First-principles data

Within transition-state theory on rev-vdW-DF2//r2SCAN+rVV10, the reaction C3H9OSi* + H* → C3H10OSi at a full inhibitor layer of (dimethylamino)trimethylsilane (bound by SiMe3(NMe2) + H* → SiC3H9* + C2H7N; 2.8 per nm²) on a-SiO2 (4.1 OH/nm²) (1.45 nm² supercell) (remark: r2SCAN+rVV10 missed its lab check on layers' densities and losses; one patch of a glass that a learned potential made; the slab has a lower form; with estimated vibrations) is found to have a Arrhenius activation energy of desorption of the gaseous product (250 °C) of 0.50 eV and a log10 of the rate constant of desorption of the gaseous product in s⁻¹ (250 °C) of 12.5.
Within transition-state theory on HSE06-D3(BJ)//r2SCAN+rVV10, the reaction N-H* + MoCp2H2 → N-MoH2(C5H5)* + CpH (MoCp2H2 = bis(cyclopentadienyl)dihydridomolybdenum) on amorphous Si3N4 with 4.3 NH2 and 4.3 NH per nm² (1.16 nm² cell, gas at 10 Pa) (remark: not checked against measurements; its edge-sharing tetrahedra may be unusually reactive; one patch of a glass that a learned potential made; the slab has a lower form) is found to have a Arrhenius activation energy of desorption of the gaseous product (250 °C) of 0.99 eV and a log10 of the rate constant of desorption of the gaseous product in s⁻¹ (250 °C) of 9.3.
Within transition-state theory on ωB97M-V//r2SCAN+rVV10, the reaction O-H* + Ru(EtCp)2 → O-Ru(EtCp)* + EtCpH (Ru(EtCp)2 = bis(ethylcyclopentadienyl)ruthenium) at a full inhibitor layer of (dimethylamino)trimethylsilane (bound by SiMe3(NMe2) + H* → SiC3H9* + C2H7N; 2.7 per nm²), less one molecule per cell, on a-Al2O3 (7.2 OH/nm²) (lateral cell area 1.11 nm², under 10 Pa of gas) (remark: not checked against measurements; one patch of a glass that a learned potential made; the slab has a lower form; with estimated vibrations) is found to have a Arrhenius activation energy of desorption of the gaseous product (250 °C) of 1.38 eV and a log10 of the rate constant of desorption of the gaseous product in s⁻¹ (250 °C) of 6.9.
Within transition-state theory on HSE06-D3(BJ)//r2SCAN+rVV10, the reaction O-H* + MoOF4 → O-MoOF3* + HF on amorphous HfO2 with 6.7 OH per nm² (1.19 nm² cell, gas at 10 Pa) (remark: not checked against measurements; one patch of a glass that a learned potential made) is found to have a Arrhenius activation energy of desorption of the gaseous product (250 °C) of 0.61 eV and a log10 of the rate constant of desorption of the gaseous product in s⁻¹ (250 °C) of 11.1.
The reaction Mo(cht)(CO)3 → Mo(cht)(CO)2* + CO (Mo(cht)(CO)3 = tricarbonyl(cycloheptatriene)molybdenum) on AlN(0001) with 75% of the surface Al atoms bearing NH2 and 25% bearing NH3 (lateral cell area 1.00 nm², under 10 Pa of gas) was studied in transition-state theory on r2SCAN+rVV10 (remark: not checked against measurements; the polar slab has an unscreened field), where its Arrhenius activation energy of desorption of the gaseous product (250 °C) equals 0.12 eV, its log10 of the prefactor of desorption of the gaseous product in s⁻¹ (250 °C) equals 13.6 and its log10 of the rate constant of desorption of the gaseous product in s⁻¹ (250 °C) equals 12.5.
The reaction C4H10N* + H2 → BuNH2 + H* at a full inhibitor layer of butylamine (bound by BuNH2 → C4H10N* + ½ H2; 6.1 per nm²) on clean copper (111) surface (lateral cell area 1.48 nm², under 10 Pa of gas) was studied in transition-state theory on optB88-vdW//r2SCAN+rVV10 (remark: r2SCAN+rVV10 missed its lab check on layers' densities and losses; with estimated vibrations), where its Arrhenius activation energy of desorption of the gaseous product (250 °C) equals 0.95 eV and its log10 of the rate constant of desorption of the gaseous product in s⁻¹ (250 °C) equals 9.2.